[DD-PBE0 on HSE06 geometries] α-aluminum(III) oxide, Ca_Al-Zr_Al pair, charge -1, spin 1/2, about C3 symmetry, nucleus: O with 3 Al at 1.82 to 1.97 Å and 1 Zr at 2.08 Å, 2.08 Å from the atom with the most spin, mean of 3 alike (remark: the sign means little, as η is near 1): C_Q(¹⁷O) = 2.71 MHz
[rev-vdW-DF2//r2SCAN+rVV10] unterminated amorphous InGaZnO4, reaction ZnEt2 → ZnEt* + Et* (dissociative adsorption), computational cell spanning 1.16 nm^2 (remark: not checked against measurements; one patch of a glass that a learned potential made): reactant adsorption energy (negative if bound) = -1.35 eV, reaction energy relative to the separated reactants = -1.73 eV, reaction energy from the separated reactants to the product, at the best site found = -2.19 eV